Computed values

* Zr4Pd2O [Fd-3m], (110) surface, ending in 0.5 Pd (out of Zr2Pd) over Zr3Pd2O: DFT (r2SCAN) work function 3.65 eV
* Au<sub>2</sub>Mg<sub>3</sub>Sc(001) slab [No. 26], top layer Mg, then Sc: DFT (r2SCAN) work function 3.24 eV
* Zr<sub>4</sub>MgC<sub>3</sub>(01-12) slab [No. 166], top layer Zr, then C, Zr and MgC: DFT (r2SCAN) work function 3.08 eV
* RuNiSrO<sub>6</sub>(021) slab [No. 5], top layer O, then Ni: r2SCAN+U work function 5.22 eV
* Ga<sub>3</sub>Ti<sub>2</sub>(100) slab [No. 83], top layer half a plane of Ga, then Ga and Ti: DFT (r2SCAN) work function 4.50 eV
* GaCoZr(11-20) slab [No. 189], top layer 2 Ga, then 3 Co: DFT (r2SCAN) work function 4.29 eV
* Zr<sub>6</sub>N(10-11) slab [No. 162], top layer Zr, then Zr, Zr and N: DFT (r2SCAN) work function 3.21 eV
* Hf<sub>4</sub>C<sub>3</sub>N(10-11) slab [No. 166], top layer half a plane of Hf, then C, Hf, C, Hf and C: DFT (r2SCAN) work function 3.96 eV
* Al<sub>8</sub>Mn<sub>4</sub>Er(100) slab [No. 139], top layer ErAl<sub>4</sub>, then Al: DFT (r2SCAN) work function 4.26 eV
* KSi<sub>2</sub>P<sub>3</sub>(11-1) slab [No. 15], top layer 2 P, then Si and 2 P: DFT (r2SCAN) work function 4.37 eV
* Cu<sub>3</sub>Ti<sub>2</sub>(001) slab [No. 129], top layer Cu, then Ti, Cu, Cu and Ti: DFT (r2SCAN) work function 4.68 eV
* CoCu3Al4 [P4/mmm], (104) surface, ending in CoCu3Al4 over CoCu3Al4: DFT (r2SCAN) work function 4.62 eV